DFT results

At the r2SCAN+rVV10 level, C15 Laves phase BaPd2 in Fd-3m shows a DOS near E_F (about ±0.4 eV) of 0.235 states/eV per atom.